First-principles data

When the formation of the Mo(CO)3⁺/Br⁻ ion pair in electron collisions with free MoBr(CO)3 molecules is calculated with CCSD(T)//ωB97X-D3(BJ) (remark: not checked against measurements), the thermodynamic threshold (T = 0 K) is 7.85 eV.